[DFT (LDA)] B20 PtAl, Ta replacing Pt (Ta_{Pt}), 1 in 32 (remark: doubtful: it includes the strain energy of another functional's geometry): substitution energy = 3.43 eV
[DFT-HSE06] Bi3InSe6 (space group P21/m), Br substituting for Se (site 2 of 6), 1 in 24 (remark: doubtful): substitution energy = -0.16 eV